Calculated properties

gold(III) chloride in P2<sub>1</sub>/c, #14, at 0.5 GPa by B1WC → calculated smallest valence-to-conduction band gap at the same k-point 2.451 eV
Mn-Co-Al compound MnCo<sub>3</sub>Al<sub>2</sub> in P-3m1, #164, +1.5% uniaxial strain along [0001] by PET-OMat-S (machine-learned potential) → mean atomic volume 12 Å³ per atom
CaNiF6 in R-3 by LDA (remark: doubtful) → hole conductivity effective mass (directional harmonic mean) 3.600 m₀
vanadium molybdenum silicide (V<sub>2</sub>MoSi<sub>2</sub>) in P4/mbm, #127 by PBEsol → mean atomic volume 13 Å³ per atom
Mg-Zr compound MgZr<sub>8</sub> in P6/mmm, #191 by r2SCAN+SOC → mean atomic volume 23 Å³ per atom
K5AuP2 in R-3m by r²SCAN → bulk modulus B<sub>0</sub> 23 GPa
calcium manganese fluoride (CaMnF<sub>6</sub>) in C2/m, #12 by PBEsol → mean atomic volume 15 Å³ per atom
CoAsS<sub>3</sub> in C2/m, #12, on the lattice of CoPS3 by r2SCAN+rVV10 → avg. NN distance r<sub>NN</sub> 2.236 Å, mean As-site bond distance (CN = 4) 2.358 Å
Mn-Co-Pt compound Mn<sub>2</sub>Co<sub>5</sub>Pt in P4mm, #99, +3% biaxial strain in the (110) plane, other dimensions held by PBEsol → net spin moment 2.0 μB per atom
bismuth ruthenium aluminum oxide (Bi<sub>2</sub>RuAlO<sub>6</sub>) in R-3, #148 by HSE06 → net spin moment 0.1 μB per atom
RbTiSe2 in C2/c by r²SCAN (remark: doubtful) → CBM effective mass 1.86 m₀
Cr2VNb2N5 in P1, P1 order by PBEsol (remark: doubtful: the cells may be in different spin or electronic states, so their differences needn't come from the stated change) → DOS near E<sub>F</sub> (about ±0.4 eV) 0.524 states/eV per atom, degree of spin polarisation around E<sub>F</sub> 3.49 %, energy relative to the C2/m ordering -6.497 meV/atom